r2SCAN gives a (0001)-oriented COZr2 surface (space group R3m) (O termination above Zr and, on the other side, Zr termination above C) a mean specific surface energy of 1.61 J/m² and a mean direction-averaged surface stress (tensile positive) of -2.2 N/m.
r2SCAN gives a (110)-oriented surface of HfNi4P2 (hafnium nickel phosphide) (space group P4_2/mnm) (half a layer of Ni termination above 2 Ni and P and, on the other side, half a layer of Ni termination above Hf2P2) a mean specific surface energy of 2.10 J/m² and a mean direction-averaged surface stress (tensile positive) of 2.6 N/m.